Computed values

Crystal	Symmetry	System	Theory	Remark	Conduction band minimum below the vacuum level [eV]
Sn2S3	-	neutral Sn-on-S antisite (3-fold site) in a sheet, 30-atom cell	TASK	doubtful	4.96
TlLi2AsI6	R-3, no. 148	(11-20) surface plane, film 10.8 angstroms in thickness	HSE12s	-	4.12
SnLa2BaO6	P21/c, no. 14	(001) surface plane, film 4.4 angstroms in thickness	HSE	-	1.15
AlB5N6	C2, no. 5	(100) surface plane, film 4.0 angstroms in thickness	HISS	-	5.71
PtTiSe4	C2/m, no. 12	isolated sheet, 1-layer	HSE06+D3	-	4.57
Ag3AsS4	Pmn21	(100) surface, 15.5 Å film	DFT-LDA	-	4.99
ZnGeO3	Pnma, no. 62	(100) surface plane, film 10.1 angstroms in thickness	DFT-LDA	-	5.30
alpha-PbO2	Pbcn	(010) surface, 5.9 Å film	HSE12s	-	7.15